Simulation summary

r²SCAN+rVV10//rev-vdW-DF2 run on reaction RuCl* → Ru* + Cl* on Ru/Si-terminated CsCl-type RuSi(110) precovered with 14.4 Si per nm², cell cross-section 0.97 nm^2 (remark: the same calculation in rev-vdW-DF2 missed its lab check on clean surfaces' barriers; an adsorbed state may be short-lived; the surface itself rearranges) finished: activation barrier relative to the adsorbed reactant = 0.09 eV
optB88-vdW//rev-vdW-DF2 run on reaction Co(iPr-amd)2* → Co(CH3CH(CH3)NC(CH2)NCH(CH3)CH3)(iPr-amd)* + H* on Si-terminated CoSi2(111) precovered with 4.0 CH3 per nm², 1.49 nm² cell, iPr-amd: N,N'-diisopropylacetamidinate (remark: the same calculation in rev-vdW-DF2 missed its lab check on clean surfaces' barriers) finished: activation barrier relative to the adsorbed reactant = 1.33 eV, apparent activation barrier, referenced to the gas-phase reactant = -0.38 eV
r²SCAN+rVV10//rev-vdW-DF2 run on reaction Si2H6* → SiH3SiH2* + H* on Si-terminated MnP-type RhSi(011) (axes b < a < c) precovered with 12.6 Si per nm², cell cross-section 1.58 nm^2 (remark: the same calculation in rev-vdW-DF2 missed its lab check on clean surfaces' barriers; the search may have missed a lower arrangement of the layer) finished: activation barrier relative to the adsorbed reactant = 0.28 eV, Ea of the reverse step, with the products adsorbed apart as the reference = 1.28 eV, apparent activation barrier, referenced to the gas-phase reactant = -0.15 eV
r²SCAN+rVV10//rev-vdW-DF2 run on elementary step MoOCl3* → MoCl3* + O* on H-covered Mo(110) with 10.7 preadsorbed H atoms per nm², cell cross-section 1.12 nm^2 (remark: the same calculation in rev-vdW-DF2 missed its lab check on clean surfaces' barriers; it may split as it lands) finished: activation barrier relative to the adsorbed reactant = 0.46 eV
r²SCAN+rVV10//rev-vdW-DF2 run on hydrogen loss from adsorbed H2O (H2O* → OH* + H*) on the Ru(0001) slab carrying 1.9 preadsorbed C5H4Me groups per nm², cell cross-section 1.59 nm^2 (remark: the same calculation in rev-vdW-DF2 missed its lab check on clean surfaces' barriers) finished: activation barrier relative to the adsorbed reactant = 0.69 eV, Ea of the reverse step, with the products adsorbed apart as the reference = 1.44 eV
r²SCAN+rVV10//rev-vdW-DF2 run on HI* → H* + I* bond scission on Si-terminated TaSi2 (10-12) pre-covered with 6.5 I nm⁻², cell cross-section 1.53 nm^2 (remark: the same calculation in rev-vdW-DF2 missed its lab check on clean surfaces' barriers; the surface itself rearranges; an adsorbed state may be short-lived; the barrier may be too high, as the path starts above the reactants' lowest state; the layer rearranges into a higher form than its reference, and a lower one may exist; the search may have missed a lower arrangement of the layer) finished: activation barrier relative to the adsorbed reactant = 1.29 eV
optB88-vdW//rev-vdW-DF2 run on reaction TiCp2* → Ti(Cp)* + (Cp)* on Si/Ti-terminated Ti5Si3(0001) (remark: the same calculation in rev-vdW-DF2 missed its lab check; the program warned about an electronic state) finished: activation barrier relative to the adsorbed reactant = 0.61 eV
optB88-vdW//rev-vdW-DF2 run on reaction SiHCl3* → SiCl3* + H* on Si-terminated IrSi(011) (axes b < a < c) precovered with 2.5 CH2CHCH2 per nm², cell cross-section 1.57 nm^2 (remark: the same calculation in rev-vdW-DF2 missed its lab check on clean surfaces' barriers; the saddle has no imaginary mode on a rigid slab) finished: activation barrier relative to the adsorbed reactant = 0.85 eV, apparent activation barrier, referenced to the gas-phase reactant = 0.33 eV, ΔETS relative to the clean surface (gas-phase reference for both) = 0.79 eV
optB88-vdW//rev-vdW-DF2 run on the reaction CH3CH2OH* → CH3CH2O* + H* on Ir(111) precovered with 1.9 (Cp) per nm², 1.61 nm² cell (remark: the same calculation in rev-vdW-DF2 missed its lab check on clean surfaces' barriers; the layer has a lower arrangement that the search missed) finished: activation barrier relative to the adsorbed reactant = 0.67 eV, Ea of the reverse step, with the products adsorbed apart as the reference = 0.63 eV
RPBE//rev-vdW-DF2 run on AlH(CH3)2(ads) → AlH(CH3)(ads) + CH3(ads) on CoAl(110) (Al/Co termination, Al precoverage 14.3 nm⁻²), cell cross-section 0.91 nm^2 (remark: it may split as it lands) finished: activation barrier relative to the adsorbed reactant = 0.08 eV
rev-vdW-DF2 run on the reaction CCCC(CF3)O* → CCCC(CF2)O* + F* on Al/Cu-terminated θ-CuAl2(101) (remark: this method missed its lab check; the surface itself rearranges) finished: activation barrier relative to the adsorbed reactant = 0.39 eV
RPBE//rev-vdW-DF2 run on SiI3OCH3(a) → SiI2OCH3(a) + I(a) on the Si-terminated (10-12) face of NbSi2 (remark: further bonds break past the saddle; the reactant is unbound in this method, so this means little) finished: activation barrier relative to the adsorbed reactant = 0.21 eV
r²SCAN+rVV10//rev-vdW-DF2 run on the reaction Ta((CH3)3CN)(N(CH3)2)3(NH3)* → Ta((CH3)3CN)(N(CH3)2)2(NH3)* + N(CH3)2* on N-terminated ε-TaN(10-11) (remark: the same calculation in rev-vdW-DF2 missed its lab check; a pose with a barely broken bond is lower) finished: activation barrier relative to the adsorbed reactant = 0.01 eV
rev-vdW-DF2 run on reaction Pt(CH3)2(CO)2* → Pt(CH3)2(CO)* + CO* on Si-terminated PtSi(011) (axes b < a < c) precovered with 17.7 Pt per nm², cell cross-section 1.58 nm^2 (remark: this method missed its lab check on clean surfaces' barriers; an adsorbed state may be short-lived; it may split as it lands) finished: activation barrier relative to the adsorbed reactant = 0.10 eV
optB88-vdW//rev-vdW-DF2 run on elementary step SiHCl3* → SiHCl2* + Cl* on tetragonal MoSi2(112) (Si termination) with N(CH3)2 pre-adsorbed at 4.0 per nm², cell cross-section 1.24 nm^2 (remark: the same calculation in rev-vdW-DF2 missed its lab check on clean surfaces' barriers; the barrier may be too low, as DFT didn't follow the whole path) finished: activation barrier relative to the adsorbed reactant = 1.02 eV, Ea of the reverse step, with the products adsorbed apart as the reference = 1.49 eV, apparent activation barrier, referenced to the gas-phase reactant = 0.58 eV
r²SCAN+rVV10//rev-vdW-DF2 run on Si2H6* → SiH3SiH2* + H* over Si-terminated Mo3Si(110) in the presence of 3.7 N(CH3)2 per nm², cell cross-section 1.35 nm^2 (remark: the same calculation in rev-vdW-DF2 missed its lab check on clean surfaces' barriers; the layer rearranges into a higher form than its reference, and a lower one may exist; an adsorbate has partly split; an adsorbed state may be short-lived; the saddle has no imaginary mode on a rigid slab; the search may have missed a lower arrangement of the layer) finished: activation barrier relative to the adsorbed reactant = 0.14 eV
optB88-vdW//rev-vdW-DF2 run on the reaction AlCpCl2* → AlCpCl* + Cl* on Al-terminated Ni2Al3(10-11) (remark: the same calculation in rev-vdW-DF2 missed its lab check) finished: activation barrier relative to the adsorbed reactant = 0.35 eV, apparent activation barrier, referenced to the gas-phase reactant = -2.24 eV
RPBE//rev-vdW-DF2 run on reaction Si2H6* → 2 SiH3* on Si-terminated C54-TiSi2(111) precovered with 3.9 (Cp) per nm², cell cross-section 1.82 nm^2 (remark: the layer has a lower arrangement that the search missed; the reactant is unbound in this method, so this means little) finished: activation barrier relative to the adsorbed reactant = 1.79 eV
RPBE//rev-vdW-DF2 run on decomposition of adsorbed TiBr4 to adsorbed TiBr3 and adsorbed Br on aluminum-terminated Al3Ti(110) with 17.1 preadsorbed aluminum atoms per square nanometer, cell cross-section 1.4 nm^2 (remark: DFT didn't follow the whole path; the reactant is unbound in this method, so this means little) finished: activation barrier relative to the adsorbed reactant = 0.18 eV
optB88-vdW//rev-vdW-DF2 run on reaction Ti(CH3CH(CH3)O)3* → TiO(CH3CH(CH3)O)2* + CH3CHCH3* on N/Ti-terminated TiN(100) (remark: the same calculation in rev-vdW-DF2 missed its lab check) finished: activation barrier relative to the adsorbed reactant = 0.83 eV
r²SCAN+rVV10//rev-vdW-DF2 run on the reaction SiH2I2* → SiHI2* + H* on Ni/Si-terminated NiSi(111) precovered with 2.6 PF3 per nm², 1.16 nm² cell (remark: the same calculation in rev-vdW-DF2 missed its lab check on clean surfaces' barriers; it may split as it lands; the barrier may be too high, as the path starts above the reactants' lowest state; the layer rearranges into a higher form than its reference, and a lower one may exist) finished: activation barrier relative to the adsorbed reactant = 0.57 eV
RPBE//rev-vdW-DF2 run on reaction AlI3* → AlI2* + I* on Al-terminated γ-TiAl(110) precovered with 8.8 Cl per nm², cell cross-section 1.37 nm^2 (remark: the surface itself rearranges; the layer rearranges into a higher form than its reference, and a lower one may exist; the layer has a lower arrangement that the search missed; the search may have missed a lower arrangement of the layer; may include a further rebuilding of the surface; the layer is metastable) finished: activation barrier relative to the adsorbed reactant = 0.44 eV
RPBE//rev-vdW-DF2 run on the reaction N2H4* → NH2NH* + H* on Rh(211) precovered with 1.7 (Cp) per nm², 1.78 nm² cell (remark: the search may have missed a lower arrangement of the layer) finished: activation barrier relative to the adsorbed reactant = 0.80 eV, Ea of the reverse step, with the products adsorbed apart as the reference = 1.30 eV
r²SCAN+rVV10//rev-vdW-DF2 run on the reaction Ru(CO)5* → Ru(CO)4* + CO* on Al-terminated RuAl(100) precovered with 3.1 CH3CH(CH2)CH3 per nm², 1.61 nm² cell (remark: the same calculation in rev-vdW-DF2 missed its lab check on clean surfaces' barriers) finished: activation barrier relative to the adsorbed reactant = 0.97 eV, apparent activation barrier, referenced to the gas-phase reactant = -0.93 eV, ΔETS relative to the clean surface (gas-phase reference for both) = 0.88 eV